Computed values

Within DFT-HSE06, O vacancy near the amorphous SiO2/amorphous InGaZnO4 interface (model 2) (in the amorphous InGaZnO4, 3.2 Å away from interface 1) (remark: one site in one model; the glass itself may hold the carrier; a nearby site is lower; a lower state of another sort isn't counted; a lower structure may be missing; this method missed its lab check) is found to have a transition level above valence band of amorphous InGaZnO4 (+2/0) of 2.23 eV. defect complex of N_O and F near the interface of amorphous Al2O3 on amorphous InGaZnO4 (in the amorphous InGaZnO4, 0.2 Å away from interface 1) was studied in HISS (remark: one site in one model; the glass itself may hold the carrier; includes a wider rearrangement of the stack; its depth differs with its charge; the same calculation in HSE06 missed its lab check), where its transition level above valence band of amorphous InGaZnO4 (+4/+1) equals 3.04 eV.